Crystal	Symmetry	System	Functional	Remark	Result	measured
L12 Fe3Pd	Pm-3m	(111) surface, 8.6 Å film	GGA-PBEsol	-	net moment 2.2 μB/atom	-
GeCSi₄	P1̄	-	GGA-PBEsol	-	volume 17 Å³/atom	-
ilmenite-type sodium metaniobate(101̄1) surface	R3̄	d_slab = 4.5 Å	HSE06+D3(BJ)	-	electron affinity 2.2 eV	-
ReMoS₃Te	P3m1	point defect Sb_Te, 1 in every 4 substituted	PBE+D3(BJ)	-	density of states within about 0.4 eV of the Fermi level 0.275 states/eV per atom	-
C15 ZrMo2	Fd-3m	neutral B interstitial, 24-atom cell, Zr-rich	r²SCAN	-	defect formation energy 1.3 eV	-
sodium lithium manganese chloride Na₄Li₂MnCl₈	I4/mmm	-	MACE-MPA-0 (machine-learned potential)	-	volume 23 Å³/atom	-
indium(II) telluride	R3m	sheet, 2 monolayers	r2SCAN+rVV10	-	ionization energy 5.3 eV	-
cobalt hafnium silicide Co₂HfSi₂	I4/mmm	(100)-oriented surface, d_slab = 5.5 Å	PW91	doubtful: it includes the strain energy of another functional's geometry	surface energy 2.6 J/m2	-
ordered HfS₁.₅Se₀.₅	P3m1	-	PBE+D3(BJ)	-	lattice constant a 3.632 Å; lattice constant c 11.82 Å	-
BiTlSeTe	R3m	-	LDA	-	volume 30 Å³/atom	-
tetragonal zirconium oxide sulfide(100) surface	-	d_slab = 3.6 Å	r²SCAN	-	surface energy 0.4 J/m2	-
AlFe₆AsN₂	I4̄2m	-	GGA-PBE	-	density of states within about 0.4 eV of the Fermi level 0.834 states/eV per atom; spin polarisation near the Fermi level -0.08 %; largest spin moment on one atom 1.746 μB	-
nevskite (bismuth monoselenide)	P3̄m1	neutral point defect Se_Bi (site 3 of 3), Bi-rich environment, 36 atoms per supercell	LDA	doubtful: it includes the strain energy of another functional's geometry	defect formation energy 2.4 eV	-
titanium nickel germanide TiNiGe₂	-	(110) film, with a thickness of about 10 Å, orientation given in the ordered crystal's own axes	GGA-PBE	-	theoretical band gap 0.0 eV	-
Mg3Cd	-	(111) film, about 8 Å thick, with Ag for the outermost Cd	GGA-PBEsol	doubtful	density of states within about 0.2 eV of the Fermi level 0.569 states/eV per atom	-
bismuth disulfide(001) surface	C2/m	d_slab = 4.4 Å	PET-MAD-S 1.6 (machine-learned potential)	-	surface energy 0.1 J/m2	-
α-cristobalite silicon(IV) oxide(001) surface	P4₁2₁2	d_slab = 5.2 Å	LDA	-	ionization energy 8.0 eV	SiO2 (amorphous): ionisation energy = 9.4 eV
ZrTiN2O	Cc	-	GGA-PBE	-	mean electron mass 1.33 m_e	-
TaSi₃C₂Ge₂(112̄0) surface	P3m1	d_slab = 8.4 Å	GGA-PBEsol	-	mean distance to the nearest neighbour 2.034 Å; distance between the film's outermost nuclei 8.540 Å; shortest distance between two atoms 1.806 Å	-
sodium neodymium sulfide NaNdS₂	R3̄m	-	GGA-PBE	-	volume 24 Å³/atom	-
iron diantimonide(001) surface	Pnnm	d_slab = 7.8 Å	GGA-PBEsol	doubtful	density of states within about 0.2 eV of the Fermi level 0.889 states/eV per atom	-
TiSiC2	P63mc	-	GGA-PBEsol	without LO-TO splitting	top optical phonon 793 cm-1	-
AlScGaBN₄	Aem2	-	GGA-PBE	-	mean distance from Sc to its 4 nearest neighbours 2.124 Å	-
ZrHfCN	P3m1	neutral point defect Va_N, 36 atoms per supercell, pure elements as reference	r²SCAN	-	defect formation energy 2.9 eV	-